PBEsol run on Cu₂ZnSnSTe₃ in Cm finished: E_f = -0.23 eV/atom
r2SCAN run on Pd5Co2Sn in I4/mmm finished: E_f = -0.21 eV/atom
TM run on Ba₂SiS₄ in Ama2 (remark: doubtful: it includes the strain energy of another functional's geometry) finished: E_f = -1.73 eV/atom
HSE06 run on Ba4PtP in P2/m (remark: doubtful: it includes the strain energy of another functional's geometry) finished: E_f = -0.81 eV/atom